DFT (r2SCAN) run on MoCo4Ni3 (I4/mmm), P = 6 GPa finished: density of states within about 0.2 eV of the Fermi level = 0.968 states/eV per atom, spin polarisation near the Fermi level = -34.45 %, largest spin moment on one atom = 1.500 μB
DFT (r2SCAN) run on ordered In0.5Al1.5NP (Cmm2) finished: volume = 16.0 Å³/atom
DFT-PBEsol run on Ti3Fe4 (I4/mmm), at the lattice parameters of Mn3Fe4 finished: density of states within about 0.2 eV of the Fermi level = 1.000 states/eV per atom, spin polarisation near the Fermi level = 18.97 %, largest spin moment on one atom = 1.507 μB
DFT-PBEsol run on W2NiPt (Pmmm) finished: transverse speed of sound in a polycrystal = 2.457 km/s, elastic Debye temperature = 339.7 K
DFT-PBEsol run on ordered CsRbAgP0.5As0.5 (Pm) finished: hole mass (harmonic mean over directions) = 1.315 m_e
rev-vdW-DF2 run on Ta2ReS4Se2 (P3m1) finished: density of states within about 0.2 eV of the Fermi level = 0.737 states/eV per atom, spin polarisation near the Fermi level = 12.09 %, largest spin moment on one atom = 0.430 μB
hybrid DFT (HSE06) run on ordered BaCaZnAs0.5P0.5Bi (Cm), P = 1.5 GPa finished: longest distance from Bi to its first shell of neighbours = 2.760 Å, change in volume = -3.340 %
hybrid DFT (HSE06) run on KAlSeTe (P2221) finished: formation energy = -1.07 eV/atom